lanthanum oxyselenide [I4/mmm] by DD-RSH-CAM with spin-orbit coupling => computed excess of the least direct gap over the band gap by DD-RSH-CAM 0.12 eV
phosphorus pentoxide [C222₁] by DD-RSH-CAM => computed excess of the least direct gap over the band gap by DD-RSH-CAM 0.01 eV